Mg5ZnO6 in P2/m, no. 10, Cu substituting for Zn, 1/4 substitution | PBE | lattice constant a: 5.202 Å | b-axis lattice constant: 3.023 Å | unit cell dimension c: 7.380 Å | mean distance between the dopant and its 6 nearest neighbours: 2.159 Å | volume change per atom: -0.100 %
CaMnCoP2 in I-4m2, no. 119 | PBEsol | lattice constant a: 3.806 Å | unit cell dimension c: 9.749 Å
Ga4NAs2Sb in Pmm2, no. 25, Pb substituting for Ga (next to 2 N), 1/16 substitution | r²SCAN | lattice constant a: 3.903 Å | b-axis lattice constant: 7.859 Å | unit cell dimension c: 5.524 Å | mean distance between the dopant and its 2 nearest neighbours: 2.657 Å | volume change per atom: 2.534 %
Zr2CO in R-3m, no. 166 | PBEsol | lattice constant a: 3.259 Å | unit cell dimension c: 16.12 Å
ordered FeSe0.5Te0.5 in Pmmn, no. 59 | PBEsol | lattice constant a: 3.879 Å | b-axis lattice constant: 4.931 Å | unit cell dimension c: 6.672 Å | ρ_calc: 8.282 g/cc | average distance from each atom to its closest neighbor: 2.478 Å | separation of the closest pair of atoms: 2.433 Å
In3Al2P2As3 in Cm, no. 8 | PBE | lattice constant a: 7.224 Å | b-axis lattice constant: 4.172 Å | unit cell dimension c: 17.25 Å
ZrTaNb2N4 in P3m1, no. 156, vanadium substituting for Ta, 1/4 substitution | PBEsol | lattice constant a: 2.986 Å | unit cell dimension c: 10.99 Å | mean distance between the dopant and its 6 nearest neighbours: 2.155 Å | volume change per atom: -1.069 %
Al6PAs5 in Cm, no. 8 | LDA | lattice constant a: 20.57 Å | b-axis lattice constant: 3.964 Å | unit cell dimension c: 6.858 Å
WSn2 in P6_222, no. 180, Sb substituting for Sn, x_Sb = 16.7% | PBE | lattice constant a: 5.247 Å | unit cell dimension c: 7.632 Å | mean distance between the dopant and its 10 nearest neighbours: 3.004 Å | volume change per atom: 1.436 %
ordered Ga0.5Al0.5N in Cm, no. 8, C substituting for N (site 4 of 6), 1/18 substitution | PBE | lattice constant a: 11.71 Å | b-axis lattice constant: 3.178 Å | unit cell dimension c: 7.545 Å | mean distance between the dopant and its 4 nearest neighbours: 1.970 Å | volume change per atom: 0.862 %
CuAl3 in C2/m, no. 12, Ga substituting for Al (next to 8 Al and 4 Cu), x_Ga = 5.56% | PBEsol | lattice constant a: 8.930 Å | b-axis lattice constant: 2.824 Å | unit cell dimension c: 4.770 Å | mean distance between the dopant and its 12 nearest neighbours: 2.788 Å | volume change per atom: 0.025 %
Sc2Ge2Te5 in P-3m1, P substituting for Te (next to 6 Ge), 1 in 20 | rev-vdW-DF2 | lattice constant a: 4.124 Å | mean distance between the dopant and its 6 nearest neighbours: 2.684 Å | volume change per atom: -2.518 %
ordered W0.25Mo0.75S2 in P-6m2, no. 187, As substituting for S (site 4 of 4), 1/24 substitution | rVV10 | lattice constant a: 3.225 Å | unit cell dimension c: 24.81 Å | mean distance between the dopant and its 3 nearest neighbours: 2.575 Å | volume change per atom: 0.353 %
Ta2VC3 in I4/mmm | PBEsol | lattice constant a: 3.084 Å | unit cell dimension c: 13.11 Å
boron nitride, atomically thin sheet | PBE | lattice constant a: 2.513 Å | thickness t measured between outermost atomic centres: 0.000 Å
rock-salt lead selenide in Fm-3m, no. 225, Ag substituting for Pb, x_Ag = 25% | PBE | lattice constant a: 6.057 Å | mean distance between the dopant and its 6 nearest neighbours: 3.028 Å | volume change per atom: -7.592 %
Cd2Zn3O5 in I-4m2, In substituting for Zn (site 2 of 2), 16.7% In | PBEsol | lattice constant a: 3.389 Å | mean distance between the dopant and its 4 nearest neighbours: 2.083 Å | volume change per atom: 3.804 %
In2Ga2SSe3 in P3m1, no. 156, Ge substituting for Ga (next to 1 Ga and 3 Se), 1/8 substitution | PBE+D3(BJ) | lattice constant a: 3.874 Å | unit cell dimension c: 16.27 Å | mean distance between the dopant and its 4 nearest neighbours: 2.555 Å | volume change per atom: 0.602 %
Rb2O6IBr in R3m, no. 160 | r²SCAN | lattice constant a: 6.318 Å | unit cell dimension c: 16.03 Å
ordered GaSe0.75S0.25 in P3m1, no. 156, Hg substituting for Ga (site 2 of 8), x_Hg = 4.17% | r2SCAN+D3(BJ) | lattice constant a: 3.731 Å | unit cell dimension c: 31.46 Å | mean distance between the dopant and its 4 nearest neighbours: 2.613 Å | volume change per atom: -0.090 %
ZnAlInSe4 in I-4, no. 82, Cl substituting for Se, 1/20 substitution | r²SCAN | lattice constant a: 5.575 Å | unit cell dimension c: 11.70 Å | mean distance between the dopant and its 3 nearest neighbours: 2.629 Å | volume change per atom: 0.981 %
calcium nitride chloride in P-3m1, no. 164, S substituting for N, 1/9 substitution | PBE | lattice constant a: 3.664 Å | unit cell dimension c: 6.906 Å | mean distance between the dopant and its 6 nearest neighbours: 2.689 Å | volume change per atom: 2.819 %
SnPtS2Se2 in P3m1, no. 156 | PBE+D3(BJ) | lattice constant a: 3.694 Å | unit cell dimension c: 11.11 Å
TiSnSe4, sheet | PBEsol | lattice constant a: 3.580 Å | b-axis lattice constant: 6.530 Å | thickness t measured between outermost atomic centres: 3.151 Å